Simulation summary

Calculations on one added water molecule (whole or as two hydroxyls) in amorphous InGaZnO4 of low density (5.24 g/cm³) (charge 0, as two hydroxyls, with O bonded to Zn at 2.04 Å, In at 2.15 Å, In at 2.61 Å, and O bonded to Zn at 1.90 Å, Zn at 2.00 Å) with r²SCAN (remark: a learned potential made the glass) yield a highest harmonic vibrational frequency of the defect atoms (host fixed) of 3773 cm-1 and an avg. Bader charge per atom of that O of -1.25 e.